Computed values

When monoclinic ordered Y₃LiCu₅Sn₁.₅Ge₄.₅ (No. 3) (far pair) is calculated with HSE, the N(E) within ~0.4 eV of EF is 0.264 states/eV per atom.